[PET-OMAD-S (machine-learned potential)] cubic Na₃Bi (110), 13.4 Å slab: surface energy γ = 0.4 J/m^2
[r²SCAN+D3(BJ)] Mo₃ReS₈ [Imm2], neutral molybdenum-site vacancy (site 1 of 2), 24 atoms per supercell: electronic density of states near the Fermi level (within about 0.4 eV) = 0.429 states/eV per atom
[GGA-PBEsol] fcc Ir [Fm-3m], neutral O interstitial, 27-atom cell: largest host-atom relaxation distance = 0.177 angstrom
[GGA-PBEsol] HfTaSi [Pnma], neutral hafnium-site vacancy, 24-atom cell, μ_i = μ_i(pure element): defect formation enthalpy ΔH_f = 5.1 eV
[GGA-PBEsol] TiRuNiAl (110) [P4mm], 10.7 Å slab: surface energy γ = 2.1 J/m^2
[r²SCAN] B19 WIr (001), 19.4 Å slab (remark: doubtful: it includes the strain energy of another functional's geometry): surface energy γ = 2.7 J/m^2
[MACE-MPA-0+D3(BJ) (machine-learned potential)] ordered Sc₀.₄In₀.₂Al₀.₄N [R3̄m]: ΔE_f = -1.3 eV per atom
[PBE+D3] ordered Cd₀.₂₅Zn₀.₇₅S₀.₅Se₀.₅ [P3m1], neutral selenium-site vacancy (next to 3 Cd and 1 Zn), 32 atoms per supercell: calculated maximum gap around the Fermi energy = 1.476 eV, calculated ε(lowest unoccupied) − ε(highest occupied) = 1.476 eV
[GGA-PBE] In₄AlN₂Sb₃ (112̄0) [R3m], 8.3 Å slab: electron affinity (EA) = 4.3 eV
[GGA-PBE] IrNiSi₂, (010)-oriented film, ≈12-Å-thick layer with the outermost Ir substituted by Co, indices in the ordered crystal's lattice basis: work function = 4.4 eV
[GGA-PBE] Re₂MoO₉ [Cmmm]: a-axis lattice constant = 7.373 angstrom, cell length b = 12.85 angstrom, c = 3.788 angstrom
[mBJ] ordered CdS₀.₂₅Se₀.₂₅Te₀.₅ [P3m1], neutral tellurium-site vacancy (site 1 of 2), 32 atoms per supercell: calculated maximum gap around the Fermi energy = 1.518 eV, calculated ε(lowest unoccupied) − ε(highest occupied) = 1.518 eV